Calculated properties

VHf2Te6 (space group C2/m, monoclinic) by HSE06+D3(BJ) (remark: doubtful: it includes the strain energy of another functional's geometry) → heat of formation -0.79 eV/atom
Ti6CBi2 (space group I4/mmm, tetragonal) by HSE06 hybrid DFT → calculated band gap 0.00 eV
HfCrCN (space group Cm, monoclinic), Mn_Cr, site fraction 1/8 by MACE-MPA-0 (machine-learned potential) → energy of substitution 0.30 eV
Ir2MnTe6 (space group C2/m), (010) surface, 7.9 Å film by r2SCAN meta-GGA → net magnetic moment μ 0.43 Bohr magnetons per atom
YScAgCu (space group P4mm) by DFT-LDA → electronic density of states near the Fermi level (within about 0.4 eV) 0.869 states/eV per atom
ordered VSe0.5S0.5 (space group Pmc2_1, orthorhombic) by r2SCAN meta-GGA → reflectance R at λ = 589 nm 48.77 %, real refractive index (589 nm) 3.327, real refractive index (193 nm) 2.018, k (193 nm) 2.245
Zr4FeAg (space group P4/mcc) by r2SCAN meta-GGA → volume 20.1 Å^3/atom
VKCl6 (space group F-43m, cubic), W_V, site fraction 1/4 by PBEsol+U → total magnetization of the cell 1.003 μB, largest local magnetic moment (spin contribution) 0.449 μB
SnCuCa (10-10) (space group P-62m, hexagonal), d_slab = 12.7 Å by r2SCAN meta-GGA → WF 3.01 eV
Ga6P4AsSb (space group Pm, monoclinic) by r2SCAN meta-GGA → calculated largest spacing between adjacent energy levels near the Fermi level 0.739 eV, calculated E_gap (HOMO-LUMO) 0.739 eV
GaIn5As5Sb (space group Cm, monoclinic), Te_As (site 1 of 5), site fraction 1/15 by HSE06 hybrid DFT → calculated largest spacing between adjacent energy levels near the Fermi level 0.304 eV, calculated E_gap (HOMO-LUMO) 0.000 eV
TaMoN (space group Cm), (010) surface, 7.3 Å film by DFT (PBEsol) → electronic density of states near the Fermi level (within about 0.2 eV) 0.634 states/eV per atom